Computed values

Calculations on a Ga atom (with a share of the trapped electrons; neighbours O at 1.84, 1.92 and 1.99 Å; nearest metal In at 2.58 Å; 4.33 Å from the defect) at interstitial H (charge -1; as a hydroxyl; nearest metals Ga at 2.4 Å, In at 2.7 Å, Ga at 2.8 Å, Ga at 3.1 Å and Ga at 3.2 Å) in In-Ga-O in the amorphous phase (In:Ga at. ratio 1:2) with HSE06 ΔSCF on r2SCAN geometries (remark: not checked against measurements; a learned potential made the glass; metals trap two of the electrons, and in HSE06 such forms are almost never as stable as charge +1; includes a lasting rearrangement of the glass; without the cell's charged background, about 0.2 eV higher per unit of positive charge) yield a XPS chemical shift ΔE$_b$ of the Ga 2p level relative to its mean in the defect-free film of -0.88 eV. Calculations on a Ga atom (with a share of the trapped electrons; neighbours O at 1.82, 1.87 and 1.94 Å; nearest metal In at 2.59 Å; 2.11 Å from the defect) at an O vacancy holding one H (charge -1; as H on metal; the missing O was bonded to 2 In, 1 Ga and 1 Zn; nearest metals Zn at 2.0 Å, Ga at 2.1 Å, In at 2.3 Å, In at 2.5 Å and In at 3.2 Å) in amorphous In-Ga-Zn-O (In:Ga:Zn = 3:1:1) with r2SCAN ΔSCF (remark: not checked against measurements; a learned potential made the glass; it may ionize in a larger cell; metals trap two of the electrons, and in HSE06 such forms are almost never as stable as charge +1; without the cell's charged background, about 0.2 eV higher per unit of positive charge) yield a XPS chemical shift ΔE$_b$ of the Ga 2p level relative to its mean in the defect-free film of -0.92 eV.